Zr2WMoS8 (space group No. 6), Zr-site Ta (site 2 of 2), 1 of 8 replaced; r2SCAN+D3(BJ); density of states within about 0.4 eV of the Fermi level: 0.509 states/eV per atom
Rh4Zn3Sb (space group No. 139); r2SCAN+SOC; density of states within about 0.4 eV of the Fermi level: 0.250 states/eV per atom
MnNi3S4 (space group No. 215), S-site Se, 1 of 16 replaced; r2SCAN+rVV10+SOC; density of states within about 0.4 eV of the Fermi level: 0.567 states/eV per atom
CoNiInSb (space group Pmma); DFT (PBEsol); density of states within about 0.4 eV of the Fermi level: 0.702 states/eV per atom; spin polarisation near the Fermi level: -29.67 %; largest spin moment on one atom: 0.766 μB
L12 YTl3; WC; density of states within about 0.4 eV of the Fermi level: 0.474 states/eV per atom
LaCu2F8 (space group No. 97); DFT (PBEsol); density of states within about 0.4 eV of the Fermi level: 0.271 states/eV per atom; spin polarisation near the Fermi level: 83.34 %; largest spin moment on one atom: 0.334 μB
MgTaRh2 (space group No. 139); BEEF-vdW; density of states within about 0.4 eV of the Fermi level: 0.475 states/eV per atom
ScTaC2 (space group No. 59), neutral missing Ta atom, supercell of 32 atoms; vdW-DF-cx; density of states within about 0.4 eV of the Fermi level: 0.309 states/eV per atom